Ni$_2$Si in No. 62, $\mathrm{Ar_{i}}$ migration, at rest Ar takes a site of Si and pushes that atom out, in the slowest direction, along [001] by RPBE + harmonic transition-state theory on rescaled r2SCAN geometries and vibrations (remark: not checked against measurements; the whole cell distorts with the interstitial, so it may depend much on the cell's size; the small cell strains the interstitial, raising its energy; the small cell strains the saddle, raising its energy; one hop wasn't confirmed by a DFT saddle, so a barrier may be higher; a lower path may have been missed; most of the impurity would be trapped at vacancies, so a measured diffusivity would be lower; reaching this path from the most stable site may cost more) => log10 diffusivity (m²/s, T = 100 °C) -19.9, log10 diffusivity (m²/s, T = 400 °C) -14.2, log10 diffusivity (m²/s, T = 800 °C) -11.6, Arrhenius activation energy E$_a$ of diffusion at 400 °C 0.95 eV, log₁₀ of the diffusivity prefactor in m²/s at 400 °C -7.1
amorphous InGaZnO_x (In/Ga/Zn molar ratio 1/4/1), Ga atom (bonded to 4 O; 3.77 Å from the defect) at an O vacancy holding one H (charge -1; as H on metal; the missing O was bonded to 2 Ga and 1 Zn; nearest metals Zn at 1.6 Å, Ga at 1.7 Å, Ga at 1.9 Å, Ga at 3.2 Å and Ga at 3.2 Å) by HSE06 on r2SCAN geometries (remark: such values missed their lab check; a learned potential made the glass; metals trap two of the electrons, and in HSE06 such forms are almost never as stable as charge +1) => ⁷¹Ga quadrupole coupling constant (C_Q) 19.9 MHz